nickel germanate [Fd$\bar{3}$m, #227] by Boltzmann equation in r²SCAN+U+rVV10 (remark: without scattering by spins) → κ$_{lat}$ along the lowest-conductivity axis (T = 300 K, BTE, r²SCAN+U) 39.80 W m⁻¹ K⁻¹, κ$_L$,max/κ$_L$,min at 300 K from the r²SCAN+U phonon BTE 1.00, orientation-averaged phonon thermal conductivity at 300 K calculated with vdW-corrected r²SCAN+U 39.8 W m⁻¹ K⁻¹
VCaSi$_2$O$_6$ [C2/c, #15] by Boltzmann equation in r²SCAN+U+rVV10 (remark: without scattering by spins) → κ$_{lat}$ along the lowest-conductivity axis (T = 300 K, BTE, r²SCAN+U) 6.96 W m⁻¹ K⁻¹, κ$_L$,max/κ$_L$,min at 300 K from the r²SCAN+U phonon BTE 1.67, average lattice thermal conductivity at 300 K from the Boltzmann transport equation with r2SCAN+U 8.88 W m⁻¹ K⁻¹, r²SCAN+rVV10+U κ$_l$,avg at T = 300 K and grain size d = 20 nm 4.28 W m⁻¹ K⁻¹
NiSb$_2$O$_4$ [P4$_2$/mbc, #135] by Boltzmann equation in r²SCAN+U+rVV10 (remark: without scattering by spins) → κ$_{lat}$ along the lowest-conductivity axis (T = 300 K, BTE, r²SCAN+U) 2.46 W m⁻¹ K⁻¹, κ$_L$,max/κ$_L$,min at 300 K from the r²SCAN+U phonon BTE 1.27, orientation-averaged phonon thermal conductivity at 300 K calculated with vdW-corrected r²SCAN+U 2.68 W m⁻¹ K⁻¹